First-principles data

* Ru2Pt (I4/mmm): r2SCAN meta-GGA cell length a 2.702 Å, unit-cell edge length c 11.60 Å, ρ 15.58 g/cm^3, mean NN distance 2.623 Å